DFT results

## rhombohedral Au₂Pt₃ in R3̄m
DFT (r2SCAN) results
lattice constant a: 2.815 Å
lattice constant c: 35.29 Å
density: 20.14 g/cm³
mean distance to the nearest neighbour: 2.810 Å
shortest distance between two atoms: 2.803 Å

## Sc5Ag4In in P4/mmm, (110) surface, 7.2 Å film
HSEsol results
density of states within about 0.2 eV of the Fermi level: 0.746 states/eV per atom

## Sc3InS6 in R3, As substituting for S (site 2 of 2), 1 in 24
DFT (PBEsol) results
net spin moment of the cell: 1 μB
largest spin moment on one atom: 0.386 μB

## tetragonal Au₄SnY in P4/mmm, (1 0 1)-oriented surface, t_film = 13.5 Å
hybrid DFT (HSE06) results
theoretical band gap: 0.00 eV

## tetragonal zinc diarsenide (ZnAs₂) in P4₃2₁2, (0 0 1)-oriented surface, t_film = 14.5 Å
HSEsol results
electron affinity: 3.38 eV

## monoclinic Ge₃Pt₆Si in C2/m
DFT (PBEsol) results
density of states within about 0.4 eV of the Fermi level: 0.355 states/eV per atom

## Mg14AgIn in P4/mmm, neutral Mg vacancy (site 3 of 5), 32-atom cell, from the pure elements
DFT (r2SCAN) results
formation energy: 0.71 eV

## Ta2W4Mo in R-3m, neutral W vacancy (next to 3 Mo, 4 Ta and 7 W), 28-atom cell, from the pure elements
hybrid DFT (HSE06) results
remark: doubtful: it includes the strain energy of another functional's geometry
formation energy: 4.40 eV

## orthorhombic Co₄Ni in Immm, (0 1 0)-oriented surface, t_film = 7.0 Å
DFT (PBEsol) results
surface energy: 2.91 J/m²

## trigonal GeSi₂Ti₃Zr₃ in P31m, Ta replacing Ti, 1 of 9 replaced
rev-vdW-DF2 results
density of states within about 0.4 eV of the Fermi level: 0.720 states/eV per atom

## wolframite-type gallium orthotantalate, Sc replacing Ga, 1 of 4 replaced
MACE-MPA-0 (machine-learned potential) results
substitution energy: -4.50 eV

## tetragonal Ca₂Rh in I4/mcm, (1 0 1)-oriented surface, t_film = 4.6 Å
r²SCAN+SOC results
density of states within about 0.2 eV of the Fermi level: 0.600 states/eV per atom